First-principles data

formula & space group & system & theory & remark & result \\
\hline
cubic La & No. 229 & pressure: 2 GPa & MS2 & - & DOS near EF (about ±0.2 eV) 2.650 states/eV per atom; mean Fermi velocity ⟨vF⟩ 3.326 10⁵ m/s \\
trigonal Pt2Ni3Sn4 & No. 156 & - & r²SCAN & - & calculated energy gap 0.0 eV \\
triclinic K2AlGaSe4 & No. 1 & - & HSE06 & - & formation energy -1.2 eV per atom \\
MoPt2Se5Te & Cm & - & BEEF-vdW & doubtful: the gap is so narrow that the bands may be crossed or inverted & calculated energy gap 0.1 eV \\